Relaxed structures from a DFT study of Ta on Ti's site at the top of the slip by 1/3[-12-10] on (10-10) in Ti (P63/mmc)

They can include metastable forms and reference structures, such as a clean host or a free molecule. Learned potentials proposed many of the starting structures, and made any amorphous part.

A guest at one site (TaTi143, net moment 0.1 μB), relaxed in r2SCAN with the slip held:
144
Lattice="5.8718 -9.2776 0 5.8718 9.2776 0 0.4404 0 23.0666" pbc="T T T"
Ti 5.872 -5.799 0.775
Ti 2.935 -1.159 0.775
Ti 5.873 -1.16 0.775
Ti 8.807 -1.161 0.774
Ti 2.935 3.478 0.775
Ti 5.873 3.48 0.775
Ti 8.807 3.48 0.774
Ti 5.872 8.119 0.775
Ti 4.404 -3.477 1.641
Ti 7.341 -3.48 1.647
Ti 1.469 1.16 1.644
Ti 4.405 1.16 1.644
Ti 7.339 1.16 1.644
Ti 10.273 1.16 1.64
Ti 4.404 5.797 1.641
Ti 7.341 5.799 1.647
Ti 4.403 -5.797 3.31
Ti 7.342 -5.801 3.323
Ti 1.47 -1.158 3.323
Ti 4.402 -1.16 3.315
Ti 7.339 -1.159 3.319
Ti 10.275 -1.161 3.31
Ti 4.402 3.479 3.315
Ti 7.339 3.478 3.319
Ti 5.862 -8.118 4.194
Ti 2.94 -3.479 4.206
Ti 5.871 -3.476 4.203
Ti 8.812 -3.479 4.206
Ti 2.943 1.16 4.206
Ti 5.867 1.16 4.207
Ti 8.809 1.16 4.207
Ti 5.871 5.795 4.203
Ti 5.863 -5.796 5.832
Ti 2.941 -1.162 5.841
Ti 5.872 -1.157 5.848
Ti 8.812 -1.163 5.845
Ti 2.941 3.482 5.841
Ti 5.872 3.476 5.848
Ti 8.812 3.482 5.845
Ti 5.863 8.115 5.832
Ti 1.451 1.16 6.738
Ti 4.415 -3.468 6.785
Ti 7.336 -3.483 6.763
Ti 4.408 1.16 6.8
Ti 7.337 1.16 6.766
Ti 10.277 1.16 6.778
Ti 4.415 5.788 6.785
Ti 7.336 5.803 6.763
Ti 7.334 -5.809 8.318
Ti 7.336 -1.16 8.313
Ti 1.462 -1.149 8.318
Ti 7.336 3.479 8.313
Ti 4.408 -5.792 8.35
Ti 4.409 -1.161 8.396
Ti 10.28 -1.166 8.35
Ti 4.409 3.48 8.396
Ti 2.93 -3.485 9.343
Ti 8.801 -3.473 9.343
Ta 2.897 1.16 9.326
Ti 8.81 1.16 9.349
Ti 5.85 -8.118 9.387
Ti 5.899 -3.481 9.426
Ti 5.889 1.16 9.44
Ti 5.899 5.8 9.426
Ti 4.842 -5.796 11.028
Ti 7.782 -5.839 10.953
Ti 7.755 -1.171 10.964
Ti 10.714 -1.162 11.028
Ti 1.91 -1.119 10.953
Ti 7.755 3.49 10.964
Ti 4.87 -1.146 11.074
Ti 4.87 3.465 11.074
Ti 6.319 -8.118 12.047
Ti 3.354 -3.469 12.024
Ti 9.226 -3.489 12.024
Ti 3.392 1.16 12.026
Ti 9.235 1.16 12.033
Ti 6.313 -3.49 12.08
Ti 6.346 1.16 12.094
Ti 6.313 5.81 12.08
Ti 6.32 -5.806 13.621
Ti 3.367 -1.162 13.621
Ti 6.324 -1.162 13.634
Ti 9.238 -1.162 13.602
Ti 3.367 3.482 13.621
Ti 6.324 3.482 13.634
Ti 9.238 3.481 13.602
Ti 6.32 8.125 13.621
Ti 4.84 -3.48 14.539
Ti 1.914 1.16 14.548
Ti 4.849 1.16 14.547
Ti 10.712 1.16 14.538
Ti 4.84 5.8 14.539
Ti 7.777 -3.481 14.554
Ti 7.787 1.16 14.566
Ti 7.777 5.8 14.554
Ti 4.84 -5.798 16.178
Ti 7.78 -5.801 16.19
Ti 1.908 -1.157 16.19
Ti 4.844 -1.16 16.184
Ti 7.786 -1.163 16.193
Ti 10.711 -1.16 16.178
Ti 4.844 3.479 16.184
Ti 7.786 3.482 16.193
Ti 6.309 -8.118 17.068
Ti 3.378 -3.476 17.076
Ti 6.309 -3.48 17.073
Ti 9.25 -3.482 17.076
Ti 3.378 1.16 17.075
Ti 6.313 1.16 17.075
Ti 9.252 1.16 17.081
Ti 6.309 5.799 17.073
Ti 6.31 -5.8 18.746
Ti 3.377 -1.159 18.749
Ti 6.311 -1.16 18.748
Ti 9.25 -1.161 18.748
Ti 3.377 3.479 18.749
Ti 6.311 3.48 18.748
Ti 9.25 3.48 18.748
Ti 6.31 8.119 18.746
Ti 4.845 -3.479 19.618
Ti 7.779 -3.48 19.615
Ti 1.908 1.16 19.613
Ti 4.845 1.16 19.617
Ti 7.781 1.16 19.617
Ti 10.716 1.16 19.619
Ti 4.845 5.798 19.618
Ti 7.779 5.799 19.615
Ti 4.844 -5.798 21.299
Ti 7.78 -5.799 21.297
Ti 1.908 -1.159 21.297
Ti 4.845 -1.16 21.3
Ti 7.78 -1.16 21.297
Ti 10.716 -1.16 21.299
Ti 4.845 3.479 21.3
Ti 7.78 3.48 21.297
Ti 6.313 -8.118 22.159
Ti 3.375 -3.478 22.159
Ti 6.313 -3.479 22.16
Ti 9.247 -3.48 22.159
Ti 3.376 1.16 22.158
Ti 6.313 1.16 22.16
Ti 9.247 1.16 22.159
Ti 6.313 5.799 22.16

A guest at one site (TaTi143, net moment 0.4 μB), relaxed in r2SCAN with the slip held:
144
Lattice="5.8718 -9.2776 0 5.8718 9.2776 0 0.4404 0 23.0666" pbc="T T T"
Ti 5.873 -5.799 0.773
Ti 2.936 -1.158 0.775
Ti 5.872 -1.16 0.774
Ti 8.808 -1.161 0.775
Ti 2.935 3.479 0.773
Ti 5.873 3.479 0.776
Ti 8.806 3.479 0.774
Ti 5.872 8.118 0.774
Ti 4.402 -3.478 1.64
Ti 7.34 -3.476 1.643
Ti 1.468 1.157 1.643
Ti 4.406 1.162 1.642
Ti 7.34 1.161 1.645
Ti 10.274 1.159 1.64
Ti 4.406 5.796 1.642
Ti 7.34 5.798 1.645
Ti 4.406 -5.799 3.309
Ti 7.34 -5.799 3.312
Ti 1.467 -1.164 3.32
Ti 4.405 -1.157 3.311
Ti 7.339 -1.155 3.32
Ti 10.277 -1.162 3.311
Ti 4.4 3.479 3.318
Ti 7.341 3.479 3.321
Ti 5.869 -8.125 4.196
Ti 2.941 -3.48 4.208
Ti 5.869 -3.472 4.196
Ti 8.808 -3.475 4.199
Ti 2.936 1.156 4.199
Ti 5.869 1.169 4.211
Ti 8.813 1.161 4.208
Ti 5.869 5.789 4.211
Ti 5.868 -5.799 5.811
Ti 2.943 -1.159 5.844
Ti 8.815 -1.161 5.844
Ti 5.866 -1.149 5.839
Ti 2.938 3.479 5.821
Ti 8.81 3.479 5.845
Ti 5.866 8.107 5.839
Ti 5.869 3.479 5.87
Ti 4.408 -3.475 6.778
Ti 7.329 -3.456 6.756
Ti 1.457 1.137 6.756
Ti 4.403 1.171 6.781
Ti 7.347 1.165 6.773
Ti 10.28 1.156 6.778
Ti 4.403 5.787 6.781
Ti 7.347 5.793 6.773
Ti 4.421 -5.799 8.324
Ta 7.323 -5.799 8.303
Ti 1.471 -1.177 8.339
Ti 4.412 -1.158 8.339
Ti 10.284 -1.161 8.339
Ti 7.343 -1.143 8.339
Ti 4.369 3.479 8.391
Ti 7.351 3.479 8.353
Ti 5.883 -8.136 9.401
Ti 2.955 -3.479 9.398
Ti 5.883 -3.461 9.401
Ti 8.781 -3.473 9.359
Ti 2.909 1.153 9.359
Ti 5.868 1.169 9.388
Ti 8.827 1.16 9.398
Ti 5.868 5.789 9.388
Ti 4.834 -5.799 10.969
Ti 7.778 -5.799 10.964
Ti 4.836 -1.153 11.009
Ti 7.772 -1.171 11.002
Ti 10.707 -1.167 11.009
Ti 1.9 -1.148 11.002
Ti 7.785 3.479 11.02
Ti 4.886 3.479 11.063
Ti 9.243 -3.486 12.032
Ti 3.371 1.167 12.032
Ti 6.301 -8.117 12.06
Ti 3.378 -3.477 12.062
Ti 6.301 -3.48 12.06
Ti 6.327 1.152 12.054
Ti 9.249 1.157 12.062
Ti 6.327 5.806 12.054
Ti 6.307 -5.799 13.61
Ti 3.373 -1.153 13.615
Ti 6.311 -1.157 13.623
Ti 9.245 -1.166 13.615
Ti 3.366 3.479 13.618
Ti 6.326 3.479 13.629
Ti 9.259 3.479 13.62
Ti 6.311 8.115 13.623
Ti 7.777 -3.479 14.546
Ti 1.906 1.159 14.546
Ti 4.844 1.166 14.54
Ti 4.844 5.792 14.54
Ti 4.844 -3.474 14.558
Ti 7.784 1.16 14.555
Ti 10.716 1.155 14.558
Ti 7.784 5.799 14.555
Ti 4.846 -5.799 16.187
Ti 7.777 -5.799 16.184
Ti 1.909 -1.158 16.188
Ti 4.842 -1.155 16.186
Ti 7.78 -1.162 16.188
Ti 10.714 -1.164 16.186
Ti 4.844 3.479 16.186
Ti 7.785 3.479 16.191
Ti 6.312 -8.12 17.077
Ti 3.377 -3.478 17.079
Ti 6.312 -3.477 17.077
Ti 9.248 -3.481 17.072
Ti 3.376 1.162 17.072
Ti 6.312 1.161 17.072
Ti 9.249 1.159 17.079
Ti 6.312 5.798 17.072
Ti 6.312 -5.799 18.747
Ti 3.377 -1.157 18.748
Ti 6.311 -1.158 18.748
Ti 9.248 -1.162 18.748
Ti 3.375 3.479 18.746
Ti 6.313 3.479 18.747
Ti 6.311 8.116 18.748
Ti 9.25 3.479 18.75
Ti 4.845 -3.478 19.618
Ti 7.78 -3.478 19.615
Ti 1.908 1.159 19.615
Ti 4.844 1.161 19.615
Ti 7.78 1.16 19.616
Ti 10.716 1.159 19.618
Ti 4.844 5.797 19.615
Ti 7.78 5.798 19.616
Ti 4.844 -5.799 21.299
Ti 7.78 -5.799 21.296
Ti 1.908 -1.16 21.298
Ti 4.844 -1.159 21.298
Ti 7.78 -1.16 21.298
Ti 10.716 -1.161 21.298
Ti 4.844 3.479 21.299
Ti 7.78 3.479 21.298
Ti 6.313 -8.118 22.158
Ti 3.375 -3.479 22.159
Ti 6.313 -3.479 22.158
Ti 9.248 -3.479 22.158
Ti 3.376 1.16 22.158
Ti 6.313 1.16 22.159
Ti 9.247 1.159 22.159
Ti 6.313 5.798 22.159

A guest at one site (TaTi143), relaxed in r2SCAN with the slip held:
144
Lattice="5.8718 -9.2776 0 5.8718 9.2776 0 0.4404 0 23.0666" pbc="T T T"
Ti 5.872 -5.798 0.77
Ti 2.935 -1.16 0.774
Ti 5.869 -1.158 0.773
Ti 8.811 -1.157 0.776
Ti 2.935 3.479 0.774
Ti 5.869 3.477 0.773
Ti 8.811 3.477 0.776
Ti 5.872 8.117 0.77
Ti 4.405 -3.479 1.644
Ti 7.339 -3.475 1.635
Ti 1.466 1.16 1.646
Ti 4.401 1.16 1.647
Ti 7.338 1.16 1.641
Ti 10.283 1.16 1.647
Ti 4.405 5.798 1.644
Ti 7.339 5.795 1.635
Ti 4.409 -5.801 3.32
Ti 7.337 -5.793 3.299
Ti 1.465 -1.166 3.299
Ti 4.404 -1.157 3.321
Ti 7.338 -1.159 3.313
Ti 10.28 -1.158 3.32
Ti 4.404 3.476 3.321
Ti 7.338 3.478 3.313
Ti 5.882 -8.118 4.223
Ti 2.933 -3.482 4.192
Ti 5.874 -3.475 4.202
Ti 8.805 -3.476 4.192
Ti 2.925 1.16 4.211
Ti 5.877 1.16 4.208
Ti 8.804 1.16 4.195
Ti 5.874 5.794 4.202
Ti 5.886 -5.782 5.849
Ti 2.921 -1.173 5.837
Ti 5.873 -1.158 5.85
Ti 8.807 -1.156 5.832
Ti 2.921 3.492 5.837
Ti 5.873 3.477 5.85
Ti 8.807 3.475 5.832
Ti 5.886 8.102 5.849
Ti 4.397 1.16 6.747
Ti 10.263 1.16 6.749
Ti 4.391 -3.478 6.757
Ti 7.351 -3.463 6.779
Ta 1.478 1.16 6.83
Ti 7.352 1.16 6.782
Ti 4.391 5.798 6.757
Ti 7.351 5.782 6.779
Ti 4.4 -5.802 8.301
Ti 4.385 -1.155 8.305
Ti 10.272 -1.156 8.301
Ti 4.385 3.475 8.305
Ti 7.349 -5.771 8.387
Ti 1.477 -1.188 8.387
Ti 7.353 -1.153 8.381
Ti 7.353 3.472 8.381
Ti 5.869 -8.118 9.336
Ti 5.846 -3.468 9.323
Ti 5.849 1.16 9.326
Ti 5.846 5.787 9.323
Ti 2.958 -3.491 9.445
Ti 8.83 -3.468 9.445
Ti 2.944 1.16 9.448
Ti 8.833 1.16 9.439
Ti 4.823 -5.795 10.946
Ti 10.695 -1.164 10.946
Ti 4.824 -1.16 10.951
Ti 4.824 3.479 10.951
Ti 7.802 -5.798 11.078
Ti 1.93 -1.16 11.078
Ti 7.8 -1.159 11.067
Ti 7.8 3.478 11.067
Ti 6.294 -8.118 12.017
Ti 6.301 -3.478 12.009
Ti 6.299 1.16 12.012
Ti 6.301 5.798 12.009
Ti 3.39 -3.482 12.088
Ti 9.262 -3.477 12.088
Ti 3.391 1.16 12.086
Ti 9.259 1.16 12.084
Ti 6.298 -5.796 13.606
Ti 3.39 -1.159 13.639
Ti 6.301 -1.16 13.605
Ti 9.26 -1.159 13.638
Ti 3.39 3.479 13.639
Ti 6.301 3.479 13.605
Ti 9.26 3.478 13.638
Ti 6.298 8.116 13.606
Ti 7.776 -3.48 14.537
Ti 1.903 1.16 14.535
Ti 7.775 1.16 14.538
Ti 7.776 5.799 14.537
Ti 4.849 -3.479 14.556
Ti 4.85 1.16 14.557
Ti 10.721 1.16 14.557
Ti 4.849 5.798 14.556
Ti 4.849 -5.798 16.194
Ti 7.775 -5.799 16.18
Ti 1.904 -1.159 16.18
Ti 4.85 -1.16 16.194
Ti 7.775 -1.16 16.18
Ti 10.72 -1.16 16.194
Ti 4.85 3.479 16.194
Ti 7.775 3.479 16.18
Ti 6.315 -8.118 17.078
Ti 3.373 -3.479 17.069
Ti 6.315 -3.479 17.078
Ti 9.245 -3.479 17.069
Ti 3.373 1.16 17.067
Ti 6.315 1.16 17.08
Ti 9.245 1.16 17.069
Ti 6.315 5.799 17.078
Ti 6.314 -5.798 18.749
Ti 3.374 -1.159 18.745
Ti 9.246 -1.159 18.746
Ti 3.374 3.479 18.745
Ti 9.246 3.479 18.746
Ti 6.314 8.118 18.749
Ti 6.314 -1.16 18.75
Ti 6.314 3.479 18.75
Ti 4.843 -3.479 19.613
Ti 7.781 -3.479 19.617
Ti 1.909 1.16 19.617
Ti 4.843 1.16 19.613
Ti 7.781 1.16 19.618
Ti 10.716 1.16 19.613
Ti 4.843 5.798 19.613
Ti 7.781 5.798 19.617
Ti 4.844 -5.799 21.295
Ti 7.781 -5.798 21.298
Ti 1.909 -1.16 21.298
Ti 4.843 -1.159 21.296
Ti 7.781 -1.159 21.3
Ti 10.716 -1.159 21.295
Ti 4.843 3.479 21.296
Ti 7.781 3.479 21.3
Ti 6.312 -8.118 22.158
Ti 3.378 -3.48 22.159
Ti 6.311 -3.478 22.156
Ti 9.25 -3.478 22.159
Ti 3.376 1.16 22.161
Ti 6.31 1.16 22.158
Ti 9.25 1.16 22.16
Ti 6.311 5.798 22.156

A guest at one site (TaTi143), relaxed in r2SCAN with the slip held:
144
Lattice="5.8718 -9.2776 0 5.8718 9.2776 0 0.4404 0 23.0666" pbc="T T T"
Ti 5.874 -5.799 0.781
Ti 2.936 -1.177 0.776
Ti 5.872 -1.16 0.769
Ti 8.808 -1.143 0.776
Ta 2.936 3.479 0.765
Ti 5.87 3.479 0.782
Ti 8.808 3.479 0.775
Ti 5.872 8.118 0.769
Ti 4.407 -3.484 1.647
Ti 7.345 -3.462 1.644
Ti 1.473 1.143 1.644
Ti 4.399 1.142 1.644
Ti 7.337 1.164 1.647
Ti 10.279 1.164 1.647
Ti 4.399 5.816 1.644
Ti 7.337 5.794 1.647
Ti 4.403 -5.799 3.319
Ti 7.338 -5.799 3.31
Ti 1.467 -1.163 3.321
Ti 4.405 -1.163 3.322
Ti 7.339 -1.156 3.321
Ti 10.277 -1.156 3.322
Ti 4.406 3.479 3.31
Ti 7.341 3.479 3.319
Ti 5.872 -8.117 4.208
Ti 2.936 -3.479 4.206
Ti 5.872 -3.48 4.208
Ti 8.808 -3.478 4.213
Ti 2.936 1.158 4.213
Ti 5.871 1.16 4.208
Ti 8.808 1.16 4.206
Ti 5.871 5.798 4.208
Ti 5.874 -5.799 5.843
Ti 2.936 -1.161 5.846
Ti 5.872 -1.16 5.846
Ti 8.808 -1.158 5.846
Ti 2.936 3.479 5.841
Ti 5.87 3.479 5.843
Ti 8.808 3.479 5.845
Ti 5.872 8.118 5.846
Ti 4.405 -3.48 6.774
Ti 7.341 -3.479 6.775
Ti 1.469 1.16 6.775
Ti 4.403 1.16 6.775
Ti 7.339 1.161 6.775
Ti 10.277 1.161 6.774
Ti 4.403 5.798 6.775
Ti 7.339 5.797 6.775
Ti 4.404 -5.799 8.343
Ti 7.34 -5.799 8.341
Ti 1.468 -1.16 8.343
Ti 4.404 -1.16 8.343
Ti 7.34 -1.159 8.343
Ti 10.276 -1.159 8.343
Ti 4.403 3.479 8.342
Ti 7.339 3.479 8.343
Ti 5.872 -8.118 9.384
Ti 2.936 -3.48 9.384
Ti 5.872 -3.479 9.384
Ti 8.808 -3.479 9.384
Ti 2.936 1.16 9.384
Ti 5.872 1.16 9.384
Ti 8.808 1.161 9.384
Ti 5.872 5.798 9.384
Ti 4.844 -5.799 11.008
Ti 7.78 -5.799 11.007
Ti 1.908 -1.16 11.008
Ti 4.844 -1.16 11.008
Ti 7.78 -1.159 11.008
Ti 10.716 -1.16 11.008
Ti 4.844 3.479 11.008
Ti 7.781 3.479 11.009
Ti 6.312 -8.118 12.049
Ti 3.377 -3.479 12.049
Ti 6.312 -3.479 12.049
Ti 9.248 -3.479 12.048
Ti 3.376 1.159 12.048
Ti 6.312 1.16 12.049
Ti 9.248 1.16 12.049
Ti 6.312 5.798 12.049
Ti 6.312 -5.799 13.617
Ti 3.376 -1.16 13.617
Ti 6.312 -1.16 13.617
Ti 9.248 -1.159 13.617
Ti 3.376 3.479 13.616
Ti 6.312 3.479 13.617
Ti 9.248 3.479 13.617
Ti 6.312 8.118 13.617
Ti 4.844 -3.479 14.546
Ti 7.78 -3.479 14.546
Ti 1.908 1.16 14.546
Ti 4.844 1.16 14.546
Ti 7.78 1.16 14.546
Ti 10.716 1.16 14.546
Ti 4.844 5.799 14.546
Ti 7.78 5.798 14.546
Ti 4.844 -5.799 16.185
Ti 7.781 -5.799 16.183
Ti 1.908 -1.16 16.184
Ti 4.844 -1.16 16.184
Ti 7.78 -1.159 16.184
Ti 10.716 -1.159 16.184
Ti 4.844 3.479 16.183
Ti 7.78 3.479 16.185
Ti 6.313 -8.117 17.072
Ti 3.376 -3.479 17.073
Ti 6.313 -3.48 17.072
Ti 9.248 -3.478 17.073
Ti 3.376 1.158 17.073
Ti 6.312 1.16 17.072
Ti 9.248 1.16 17.073
Ti 6.312 5.798 17.072
Ti 6.315 -5.799 18.747
Ti 3.376 -1.16 18.747
Ti 6.312 -1.16 18.743
Ti 9.248 -1.159 18.747
Ti 3.376 3.479 18.742
Ti 6.31 3.479 18.747
Ti 9.248 3.479 18.746
Ti 6.312 8.118 18.743
Ti 4.846 -3.48 19.615
Ti 7.781 -3.478 19.614
Ti 1.909 1.158 19.614
Ti 4.844 1.159 19.614
Ti 7.779 1.161 19.615
Ti 10.718 1.161 19.615
Ti 4.844 5.8 19.614
Ti 7.779 5.797 19.615
Ti 4.846 -5.799 21.298
Ti 7.788 -5.799 21.292
Ti 1.904 -1.163 21.295
Ti 4.849 -1.163 21.295
Ti 7.776 -1.157 21.295
Ti 10.72 -1.157 21.295
Ti 4.837 3.479 21.292
Ti 7.779 3.479 21.298
Ti 6.31 -8.116 22.159
Ti 3.376 -3.484 22.156
Ti 6.31 -3.481 22.159
Ti 9.248 -3.46 22.162
Ti 3.376 1.14 22.162
Ti 6.314 1.162 22.159
Ti 9.248 1.165 22.156
Ti 6.314 5.796 22.159

A guest at one site (TaTi143), relaxed in r2SCAN with the slip held:
144
Lattice="5.8718 -9.2776 0 5.8718 9.2776 0 0.4404 0 23.0666" pbc="T T T"
Ti 5.869 -5.799 0.768
Ti 2.937 -1.163 0.779
Ti 5.871 -1.156 0.779
Ti 8.809 -1.156 0.779
Ti 2.939 3.479 0.769
Ti 5.873 3.479 0.777
Ti 8.807 3.479 0.777
Ti 5.871 8.114 0.779
Ti 4.405 -3.48 1.646
Ti 4.403 1.16 1.646
Ti 7.34 1.16 1.644
Ti 10.276 1.16 1.646
Ti 4.403 5.798 1.646
Ti 7.34 5.798 1.644
Ti 7.34 -3.478 1.65
Ti 1.468 1.159 1.65
Ti 4.406 -5.799 3.316
Ti 7.34 -5.799 3.315
Ti 1.468 -1.161 3.319
Ti 4.404 -1.16 3.319
Ti 7.34 -1.158 3.319
Ti 10.276 -1.16 3.319
Ti 4.402 3.479 3.316
Ti 7.34 3.479 3.318
Ti 5.873 -8.118 4.207
Ti 2.937 -3.48 4.207
Ti 5.873 -3.479 4.207
Ti 8.807 -3.479 4.207
Ti 2.935 1.16 4.207
Ti 5.871 1.16 4.207
Ti 8.809 1.161 4.207
Ti 5.871 5.798 4.207
Ti 5.872 -5.799 5.843
Ti 2.936 -1.16 5.845
Ti 5.872 -1.159 5.845
Ti 8.808 -1.159 5.845
Ti 2.936 3.479 5.843
Ti 5.871 3.479 5.845
Ti 8.808 3.479 5.845
Ti 5.872 8.118 5.845
Ti 4.404 -3.479 6.774
Ti 7.34 -3.479 6.775
Ti 1.468 1.16 6.775
Ti 4.404 1.16 6.774
Ti 7.34 1.16 6.774
Ti 10.276 1.16 6.774
Ti 4.404 5.798 6.774
Ti 7.34 5.798 6.774
Ti 4.404 -5.799 8.342
Ti 7.34 -5.799 8.342
Ti 1.468 -1.16 8.342
Ti 4.404 -1.16 8.343
Ti 7.34 -1.159 8.342
Ti 10.276 -1.16 8.343
Ti 4.403 3.479 8.342
Ti 7.34 3.479 8.342
Ti 5.872 -8.118 9.383
Ti 2.936 -3.479 9.383
Ti 5.872 -3.479 9.383
Ti 8.808 -3.479 9.383
Ti 2.936 1.16 9.383
Ti 5.872 1.16 9.383
Ti 8.808 1.16 9.383
Ti 5.872 5.798 9.383
Ti 4.844 -5.799 11.008
Ti 7.78 -5.799 11.007
Ti 1.908 -1.16 11.007
Ti 4.844 -1.16 11.007
Ti 7.78 -1.159 11.007
Ti 10.716 -1.16 11.007
Ti 4.845 3.479 11.008
Ti 7.78 3.479 11.008
Ti 6.312 -8.118 12.048
Ti 3.376 -3.479 12.048
Ti 6.312 -3.479 12.048
Ti 9.248 -3.479 12.048
Ti 3.376 1.159 12.048
Ti 6.312 1.16 12.048
Ti 9.248 1.16 12.048
Ti 6.312 5.798 12.048
Ti 6.313 -5.799 13.616
Ti 3.376 -1.16 13.616
Ti 6.312 -1.159 13.616
Ti 9.248 -1.159 13.616
Ti 3.376 3.479 13.616
Ti 6.312 3.479 13.618
Ti 9.248 3.479 13.617
Ti 6.312 8.118 13.616
Ti 4.845 -3.48 14.546
Ti 7.78 -3.478 14.546
Ti 1.908 1.158 14.546
Ti 4.844 1.16 14.546
Ti 7.78 1.16 14.546
Ti 10.717 1.16 14.546
Ti 4.844 5.798 14.546
Ti 7.78 5.799 14.546
Ti 4.847 -5.799 16.186
Ti 7.78 -5.799 16.181
Ti 1.908 -1.16 16.185
Ti 4.844 -1.16 16.181
Ti 7.78 -1.159 16.185
Ti 10.716 -1.16 16.181
Ti 4.842 3.479 16.186
Ti 7.78 3.479 16.185
Ti 6.313 -8.119 17.072
Ti 3.378 -3.48 17.073
Ti 6.313 -3.478 17.072
Ti 9.248 -3.478 17.072
Ti 3.376 1.159 17.072
Ti 6.311 1.161 17.073
Ti 9.25 1.161 17.073
Ti 6.311 5.797 17.073
Ti 6.321 -5.799 18.741
Ti 3.381 -1.163 18.743
Ti 6.308 -1.156 18.743
Ti 9.252 -1.157 18.743
Ti 3.368 3.479 18.741
Ti 6.31 3.479 18.747
Ti 9.25 3.479 18.747
Ti 6.308 8.115 18.743
Ti 4.843 -3.481 19.615
Ti 7.78 -3.46 19.618
Ti 1.908 1.14 19.618
Ti 4.846 1.162 19.615
Ti 7.78 1.165 19.612
Ti 10.714 1.162 19.615
Ti 4.846 5.796 19.615
Ti 7.78 5.793 19.612
Ti 4.846 -5.799 21.305
Ta 7.78 -5.799 21.29
Ti 1.908 -1.177 21.299
Ti 4.844 -1.16 21.292
Ti 10.716 -1.16 21.292
Ti 7.78 -1.143 21.299
Ti 4.843 3.479 21.305
Ti 7.78 3.479 21.299
Ti 6.316 -8.135 22.159
Ti 3.379 -3.484 22.162
Ti 6.316 -3.462 22.159
Ti 9.244 -3.462 22.159
Ti 3.372 1.143 22.159
Ti 6.309 1.164 22.162
Ti 9.251 1.164 22.162
Ti 6.309 5.794 22.162
